Computed values

DFT (r2SCAN) gives a (111) slab of MgAgP (F-43m) (remark: may be polar) a surface formation energy of 0.69 J/m2.
DFT (r2SCAN) predicts that Al5CN4 (R3m) has a shear elastic modulus of 99 GPa and an elastic modulus of 255 GPa.
r²SCAN+U with independent particles and r²SCAN+U's gap gives CaYNbVO6 (Pc) (gap: own, wavelength: 589, thickness: 30) a polarization-dependent absorption edge shift of 0.11 eV, an absorption coefficient at 589 nm of 16.28 per μm, a theoretical maximum solar cell efficiency for a film 30 nm thick of 13.8 % and an ε_∞ (IPA) of 6.65.
DFT (PBEsol) gives the (111) surface of Sc3O4 (Fd-3m) (remark: perhaps lowered by a distortion) a surface formation energy of 1.13 J/m2.
DFT (r2SCAN) gives Ac4AsS3 (Cmmm) a spectral width of the transparent region above the lowest plasmon frequency of 0.36 eV, a photon-energy span of the hyperbolic band of 0.00 eV, a C* of 51, a CIELAB L* of 42, a CIELAB red–green component of 51 and a colour coordinate b* of 0.0.
In experiments on SnO2 (P42/mnm), the refractive index is 1.997 (tetragonal, 293 K) and the size of the birefringence is 0.097 (cassiterite (rutile), at 589 nm). HSE06, on the structure from r²SCAN, of the electrons alone, at long wavelengths predicts that rutile SnO2 (P42/mnm) has a HSE06 refractive index of 1.979 and a birefringence Δn calculated with HSE06 of 0.094.
r²SCAN+rVV10 gives LiPtTe (F-43m) a net spin moment of 0.00 μB per atom.
DFT (r2SCAN) gives Ca4ZnGa3 (Pmm2) a net spin moment of 0.00 μB per atom.
DFT (r2SCAN) predicts that SrAg2TiS4 (I-42m) has an atomic volume of 22.9 Å³ per atom.
hybrid DFT (HSE06) gives Mo2SiO8 (C2) a calculated energy gap of 2.81 eV.
hybrid DFT (HSE06) predicts that RbYTe2 (P63/mmc) has a calculated energy gap of 2.09 eV.
DFT (r2SCAN) gives CaHf5TiTaCo7Sb8 (R3m) an atomic volume of 19.1 Å³ per atom.
DFT (r2SCAN) predicts that Zr7NbN8 (Fm-3m) has a crystallographic density D_x of 7.37 g/cm³, a ΔE vs. competing phases of 41 meV atom⁻¹, a cohesive energy of 7.11 eV atom⁻¹ and a density of states at the Fermi level of 0.34 per eV per atom.
DFT (r2SCAN) gives Y5Cu2Bi (I4/mcm) a majority-minus-minority spin polarisation of the current of 0.00 %, a smallest principal value of the plasma frequency tensor of 1.95 eV, a largest principal plasma frequency of 2.37 eV, a ρ_0λ of 25.3 10⁻¹⁶ Ω m², a best-axis resistivity scaling figure of merit ρ_0 × λ of 21.2 10⁻¹⁶ Ω m² and a ρλ along the worst axis of 28.1 10⁻¹⁶ Ω m².
DFT (r2SCAN) gives CuBe2BS4 (Pmn21) an ion-clamped dielectric constant of 6.13, a frequency of the lowest-lying optic mode at the zone centre of 99 cm-1, a highest zone-centre vibrational frequency including the LO shift of 713 cm-1 and a mean wavenumber of the polar vibrational modes of 554 cm-1.
hybrid DFT (HSE06) predicts that PtAsP (P213) has a calculated smallest direct gap of 1.79 eV and a calculated band gap with SOC of 1.11 eV.
hybrid DFT (HSE06) gives ordered W0.5Mo0.5I2 (Cmc21) a calculated smallest direct gap of 2.66 eV.
DFT (r2SCAN) gives LiCu2GaS4 (I-4) a reflectivity difference ΔR between polarisations at λ = 555 nm of 2 points.
r²SCAN+rVV10 predicts that InTe2 (P-3m1) has a net spin moment of 0.00 μB per atom.
r²SCAN+U predicts that Ni3MoO6 (R3) has a shear elastic modulus of 73 GPa and an elastic modulus of 191 GPa.
DFT (r2SCAN) predicts that a (105) slab of CoCu6Ga3 (P4/mmm) has a surface formation energy of 1.37 J/m2.
Boltzmann equation in r²SCAN gives Li2MgNb4O8 (P2/m) (temperature: 300, grain: 20) a κ_l,avg (300 K, phonon BTE, r2SCAN) of 17.56 W/(m K), a lowest directional κ_L at 300 K (r2SCAN, phonon BTE) of 5.50 W/(m K), a lattice thermal conductivity anisotropy ratio κ_max/κ_min at 300 K (BTE, r2SCAN) of 4.75, a mean relative phonon linewidth at 300 K (BTE, r2SCAN) of 1.35 %, a relative coherence contribution to the lattice thermal conductivity at 300 K (BTE, r2SCAN) of 2.12 % and an average lattice thermal conductivity at 300 K for a grain size of 20 nm (r2SCAN) of 7.6 W/(m K).
DFT (r2SCAN) gives ScTiS3 (R-3) (remark: the magnetic order is undecided) a net spin moment of 0.00 μB per atom.
r²SCAN+rVV10 gives P4S6 (P21/c) a shear elastic modulus of 8 GPa and an elastic modulus of 20 GPa.
DFT (r2SCAN) gives Re2IrB6 (Pmmn) a shear elastic modulus of 214 GPa and an elastic modulus of 525 GPa.
r²SCAN+rVV10 gives NaBi3S5 (P-1) a static dielectric constant κ of 82.0.
hybrid DFT (HSE06) predicts that Cs2Cd7SnSe10 (C2/c) has a calculated energy gap of 1.82 eV.
DFT (r2SCAN) gives a (10-2) slab of P2O5 (C2/c) a surface formation energy of 0.60 J/m2.
DFT (r2SCAN) gives the (11-21) surface of YBeB (P-6m2) a workfunction of 2.24 eV.
Experiment gives Cr2O3 (eskolaite, R-3c) a band gap of 3.5 eV. r²SCAN+U gives Cr2O3 (C2/m) a calculated energy gap of 2.37 eV.
r²SCAN+D4 predicts that a (10-17) slab of Bi3Sb4 (R-3m) has a workfunction of 3.96 eV.
hybrid DFT (HSE06) predicts that BePtS (Pca21) has a net spin moment of 0.00 μB per atom.